* pristine Cu(111), ordered monolayer of the thiol C11H22S (R-SH → RS* + ½ H2, R = undec-10-enyl), 5.21 molecules/nm², 2 per cell: rev-vdW-DF2 (remark: this kind of calculation missed its lab check; without the metal adatoms that real thiolates bind) monolayer thickness (top atom of the uncoated surface to top atom of the molecules, excluding H) 13.7 Å
* 4H-SiC, point defect Cr(Si), at a cubic (k) Si lattice site, total spin moment 3 μB in the -1 charge state and 4 μB in the -2 charge state: DFT-HSE06 mass-weighted atomic displacement between the relaxed -1 and -2 charge states 0.64 amu^½ Å, ΔR_max between charge states -1 and -2 0.08 Å
* H-terminated Si₀.₅Ge₀.₅(100)-(2×1) with one H per dimer atom, reaction Si-H* + AlMe3 → Si-AlMe2* + CH4 (ligand exchange on a hydrogen-ended surface), cell cross-section 1.22 nm² parallel to the surface: transition-state theory on RPBE//r2SCAN+rVV10 (remark: not checked against measurements; one random arrangement of the alloy) log10 r (r in s⁻¹ per free site), from the gas phase at 1 Torr and 100 °C -16.5, log10 r (r in s⁻¹ per free site), from the gas phase at 1 Torr and 200 °C -12.9, log10 r (r in s⁻¹ per free site), from the gas phase at 1 Torr and 300 °C -10.6, log10 r (r in s⁻¹ per free site), from the gas phase at 1 Torr and 400 °C -8.9
* isolated neutral He–V atom pair, lowest electronic state found, relative to the separated-atom limit: scalar-relativistic Hartree-Fock (remark: not checked against measurements) E_int at R = 1.2 Å 6.106 eV, E_int at R = 1.3 Å 4.094 eV, E_int at R = 1.4 Å 2.761 eV, E_int at R = 1.5 Å 1.931 eV, E_int at R = 1.6 Å 1.423 eV, E_int at R = 1.8 Å 0.926 eV
* CaSi₂ in R-3m, jump of one matrix calcium atom into an adjacent vacant calcium site, jump distance 3.87 Å, fractional displacement (0, 1, 0): RPBE + a wind-force scattering model (remark: the same calculation in r2SCAN missed its lab check; the scattering model may not suit this case; may be far off, as the crystal has few carriers) K (= Z*w·ρ, j ∥ jump direction, negative along the electron flow) 46 micro-ohm cm
* Ce-alloyed polar Pca2₁ Hf₀.₅Zr₀.₅O₂ with Ce on 6.25% of cation sites, (111) film, -3% biaxial strain, Hf₁₅Zr₁₅Ce₂O₆₄ SQS cell, single domain, axis 1 = long axis, axis 3 ∥ P (fluorite reference): DFT-r2SCAN (remark: not checked against measurements) elastic modulus C11 421 GPa, elastic modulus C22 417 GPa, elastic modulus C33 401 GPa, elastic modulus C23 146 GPa, elastic modulus C13 142 GPa, elastic modulus C12 179 GPa
* 3C-SiC:Te (F-43m, 1.56% of Si sites, [Te] = 7.6×10²⁰ cm⁻³), neutral dopants arranged periodically, fixed undoped r2SCAN cell, without spin-orbit interaction: TASK on r2SCAN geometries (remark: not checked against measurements) number of free electrons per dopant atom 2
* amorphous In-Ga-Zn oxide (In:Ga:Zn = 2:3:1), Ga atom (with a share of the trapped electrons; neighbours O at 1.90, 1.93 and 1.98 Å; nearest metal Ga at 2.40 Å; 2.52 Å from the defect) at interstitial H (charge -1; as a hydroxyl; nearest metals Zn at 2.5 Å, Ga at 2.5 Å, Ga at 2.6 Å, Ga at 2.8 Å and Ga at 3.2 Å): DFT-r2SCAN (remark: a learned potential made the glass; metals trap two of the electrons, and in HSE06 such forms are almost never as stable as charge +1) number of s electrons gained within the atom's sphere on introducing the defect 0.09